First-principles data

formula, symmetry, method, calculated widest gap near the Fermi level [eV], calculated gap between filled and empty levels [eV]
Si5CGe4, I-4, GW (G0W0@HSE06), 1.245, 1.245